DFT results

crystal  symmetry  system  method  remark  result
the reaction Mo((CH3)3CN)2(N(CH3)2)2* → Mo((CH3)3CN)2(N(CH3)2)* + N(CH3)2* on Mo(321)  -  -  harmonic transition-state theory on r2SCAN+rVV10//rev-vdW-DF2  the same calculation in rev-vdW-DF2 missed its lab check on barriers  log10 of the forward rate constant in s⁻¹ (200 °C) 10.7; log10 of the forward rate constant in s⁻¹ (300 °C) 10.8; log10 of the forward rate constant in s⁻¹ (400 °C) 11.0; log10 of the backward rate constant in s⁻¹ (300 °C, per site at unit coverages) -13.2; log10 of the reaction probability per collision from the gas (300 °C) 0.0
SiBCN (amorphous, 8 at% H, model formula Si28B24N54C8H10)  -  reaction Si-C + HF → Si-F + H-C of one molecule with one Si-C bond, for one 1.82 Å bond between the attacked Si (bound to 3 N, 1 C) and the leaving C (bound to 1 B, 2 Si, at 106° and 133° to the bond), selected for a low-energy transition state  rev-vdW-DF2 on r2SCAN+rVV10 geometries  barely checked against measurements; the glass is a bond-switching model; other bonds change too; this glass's gap and easiest reactions may be those of defects; probably about 0.2 eV too low, to judge by coupled cluster on molecules; the attacked bond doesn't fully break  activation barrier (from the molecule's lowest state beside the bond) 0.13 eV
gas-phase ion-pair formation e⁻ + RhCp(CO)(py) → Rh(CO)(py)⁺ + Cp⁻ + e⁻  -  py: pyridine  r2SCAN-D4//ωB97X-D3(BJ)  not checked against measurements; a ground state's spin is unsure  thermochemical threshold energy at 0 K 8.01 eV
SO2 adsorbate on a clean TiO2(101) substrate (anatase phase)  -  0.86 intact molecules per nm²  RPBE-D3//r2SCAN+rVV10  not checked against measurements  adsorption energy (negative if bound) -0.35 eV
quartz (silica)  No. 154  C replacing Si (CSi), spin-polarized, total moment 1 μB at charge state -1 and 0 μB at charge state -2  HISS  it has rearranged away from the named sites; one charge is never the lowest (negative U); the same atoms are lower as another defect; such values missed their lab check  vertical photoionization energy (electron release from charge -2) 2.94 eV; vertical emission energy if radiative (hole capture at charge -2) 6.04 eV
bare monoclinic HfO2(-111)  -  N atom (bonded to 2 C and Hf, and to Hf of the surface; one of 2 alike) of intact adsorbed Hf(NMe2)4, coverage 0.76 per nm²  r2SCAN+rVV10  -  bond length N-C 1.46 Å; bond length N-Hf 2.22 Å; bond length N-Hf (to the surface) 2.28 Å; height above the adsorbate-free surface's top heavy atom 1.4 Å
4H-SiC  P63mc  Y on Si's site, 4H polytype, charge 0, spin 1/2, on the quasi-cubic site of Si, about Cs symmetry, nucleus: Si with 4 C at 1.87 to 1.89 Å, 4.46 Å from the atom with the most spin, mean of 2 alike  DFT-HSE06  rough, as it's sensitive to the k-mesh; the isotropic part lacks core polarization  principal ²⁹Si hyperfine value (smallest in size) 0.48 MHz; principal ²⁹Si hyperfine value (middle in size) 0.64 MHz; principal ²⁹Si hyperfine value (largest in size) -7.62 MHz
amorphous In-Ga-Zn oxide (In:Ga:Zn = 5:1:6)  -  O atom (bonded to 1 In, 1 Ga and 2 Zn; 2.95 Å from the defect) at interstitial H (charge +1; as a hydroxyl; nearest metals Zn at 2.5 Å, Zn at 2.6 Å, In at 2.7 Å, In at 3.0 Å and Zn at 3.3 Å)  HSE06 on r2SCAN geometries  such values missed their lab check; a learned potential made the glass  quadrupole coupling C_Q of ¹⁷O -1.44 MHz
Cu2O(100) with 5.6 bridging OH per nm² (a model of copper's native oxide)  -  reaction OH* + Hacac → acac* + H2O (Hacac = acetylacetone (enol)), 1.43 nm² cell, gas at 10 Pa  transition-state theory on HSE06-D3(BJ)//r2SCAN+rVV10  r2SCAN+rVV10 missed its lab check on sticking probabilities  Arrhenius activation energy of the reaction from the adsorbed state (250 °C) 1.04 eV; log10 of the rate constant of the reaction from the adsorbed state in s⁻¹ (250 °C) 3.1; log10 of the reverse rate constant in s⁻¹ (250 °C) 9.5; log10 of the reaction probability per collision (250 °C) -6.8
bare TiN(100)  -  reaction Ru(C6H6)(chd) → Ru(chd)* + C6H6* (Ru(C6H6)(chd) = (benzene)(1,3-cyclohexadiene)ruthenium) at a full inhibitor layer of butanethiol (bound by BuSH → C4H9S* + ½ H2; 5.6 per nm²), less one molecule per cell,, 1.78 nm² cell, gas at 10 Pa  transition-state theory on rev-vdW-DF2//r2SCAN+rVV10  not checked against measurements; from a constrained structure, not a true saddle; its electronic state is in doubt; the inhibitors move aside, over an unknown barrier; the reference layer relaxed to a lower form; with estimated vibrations  log10 of the rate constant of the reaction from the adsorbed state in s⁻¹ (250 °C) -30.2
ordered Hf0.5Zr0.5O2  No. 65  Ga replacing Hf (GaHf)  DD-RSH-CAM  this method missed its lab check  transition level above valence band (0/-1) 1.58 eV; transition level below conduction band (0/-1) 4.87 eV
the aqueous reaction HF + Si(NH2)3(NHSi(NH2)3) → SiF(NH2)3 + Si(NH2)4  -  undissociated molecules at 1 mol/L in pure water, no explicit solvent  r2SCAN-D4/SMD//B3LYP-D4  checked against only a few measurements; the continuum hydrates HF too weakly  Gibbs energy of reaction at 25 °C -93.2 kJ/mol
Cl-covered Si(110)  -  reaction SiH4(g) + Cl* → H* + SiH3Cl(g) (exchange with a surface group; the two bonds swap partners) at a surface Si atom, periodic surface cell, 1.25 nm²  RPBE//r2SCAN+rVV10  not checked against measurements; includes the strain of a crowded layer  adsorption energy before reaction (negative if bound) 0.09 eV; reaction energy (from the separated reactants to the separated products) -0.83 eV; reaction energy (from the separated reactants to the adsorbed products, before desorption) -0.71 eV; desorption energy of the gaseous product -0.11 eV
gas-phase reaction Sc(OtBu)3 → Sc(OtBu)2 + OtBu  -  -  PBE0-D3(BJ)  -  Sc-O distance to the leaving ligand in the reactant 1.871 Å; total Wiberg-Mayer bond order to the leaving ligand 0.89; relaxed force constant of the bond that breaks 344 N/m; Bader charge on the leaving ligand in the reactant -0.70 e; electronic dissociation energy to unrelaxed fragments 482 kJ/mol
reaction Rh(Cp)* + O* → Rh* + cyclo[CH(O)CHCHCHCH]* on Rh(111)  -  -  optB88-vdW//rev-vdW-DF2  this method puts whole depositions too far uphill  reaction energy (each species adsorbed separately) 1.11 eV
SiO2 on Si(001) under 1.5% biaxial compression  -  Si dangling bond (backed by three Si, a model of the Pb1 centre) (charge +1; 1.4 Å into the Si from the interface; nearest its centre are Si at 0.0 Å, Si at 2.3 Å and Si at 2.3 Å) in a stack  PBEsol on HSE06 geometries  atoms' shifts narrowly missed their lab check; one small model of the interface  initial-state O 1s binding-energy shift caused by the defect (mean over 2 atoms 3.3 Å from the defect's centre) 0.43 eV; initial-state Si 2p binding-energy shift caused by the defect (one atom 3.3 Å from the defect's centre) 0.48 eV; initial-state O 1s binding-energy shift caused by the defect (one atom 3.5 Å from the defect's centre) 0.39 eV; initial-state O 1s binding-energy shift caused by the defect (one atom 3.7 Å from the defect's centre) 0.33 eV; initial-state Si 2p binding-energy shift caused by the defect (mean over 3 atoms 3.8 Å from the defect's centre) 0.35 eV; initial-state Si 2p binding-energy shift caused by the defect (mean over 2 atoms 3.9 Å from the defect's centre, the lower in value of 2 sorts there) 0.25 eV
bond scission of adsorbed CH3N(CH3)CHO that gives CH3N(CH3)CO* and H* on copper (111)  -  -  harmonic transition-state theory on r2SCAN+rVV10//rev-vdW-DF2  the same calculation in rev-vdW-DF2 missed its lab check on barriers  log10 of the forward rate constant in s⁻¹ (200 °C) 3.9; log10 of the forward rate constant in s⁻¹ (300 °C) 5.5; log10 of the forward rate constant in s⁻¹ (400 °C) 6.6; log10 of the backward rate constant in s⁻¹ (300 °C, per site at unit coverages) 6.5; log10 of the reaction probability per collision from the gas (300 °C) -3.8
tantalum substituted on the Al sublattice at the symmetric (101)[010] tilt grain boundary in θ-CuAl2  -  1.08 at/nm² of solute  r2SCAN + Landauer transport  this method missed its lab check on pure metals' clean boundaries; a lower structure of the clean boundary exists; may not be converged  specific resistance added to the clean boundary's 0.156 fΩ m²; specific resistance 0.824 fΩ m²; mean electron reflection probability 44.6 %; Landauer conductance per area 0.5412 ×10¹⁵ S/m²
Fe_W–V_Se complex in free-standing monolayer 2H-WSe2  -  -  r2SCAN+rVV10 with spin–orbit coupling  such values missed their lab check  transition level above valence band (-1/-2) 1.76 eV; transition level below conduction band (-1/-2) -0.34 eV; transition level relative to the vacuum level (-1/-2) -3.33 eV
(2×2) phase of fcc-site O on Ir(111) at 1/4 ML coverage  -  surface O atom (bonded to 3 Ir, and to Hf of the adsorbate; 0.1 Å above the adsorbate-free surface's top heavy atom) beside intact adsorbed HfCl4, adsorbed at an areal density of 0.98/nm²  r2SCAN+rVV10  -  bond length O-Ir 2.13 Å; bond length O-Hf (to the adsorbate) 2.12 Å
the gas-phase ion-pair formation e⁻ + Zr(NMe2)(OH)3 → Zr(OH)3⁺ + NMe2⁻ + e⁻  -  -  r2SCAN-D4//ωB97X-D3(BJ)  not checked against measurements  thermochemical threshold energy at 0 K 9.39 eV
β-silicon nitride  -  O-B pair (ON–BSi), charge -1, spin 1/2, on the N site with 3 Si at a mean 1.74 Å, about C1 symmetry, nucleus: Si with 4 N at 1.72 to 1.76 Å, 3.1 Å from the atom with the most spin  DD-PBE0 on HSE06 geometries  this charge is never the stable one  net spin on the atom (in its Voronoi cell) 0.025 electrons
α-gallium nitride  -  S replacing N (SN), lowest formation energy configuration for each q  DD-r2SCAN  not checked against measurements  lowest principal value of the elastic dipole (positive if it expands the crystal) (charge +1, Fermi level at the valence band top) 14.9 eV; middle principal value of the elastic dipole (positive if it expands the crystal) (charge +1, Fermi level at the valence band top) 17.2 eV; highest principal value of the elastic dipole (positive if it expands the crystal) (charge +1, Fermi level at the valence band top) 17.2 eV
gas-phase dissociative ionization e⁻ + InH2(NEt2) → InH2 + NEt2⁺ (rearranged) + 2 e⁻  -  -  PBE0-D3(BJ)//ωB97X-D3(BJ)  not checked against measurements  thermochemical threshold energy at 0 K 7.68 eV